compound; space group; method; remark; energy of mixing from MgY2ScN and ZnY2ScN in the P4/mmm structure [meV/atom]
MgZnY4Sc2N2; I4/mmm; r2SCAN+D3(BJ); doubtful: the cell and its end members may not have kept one structure; 9.619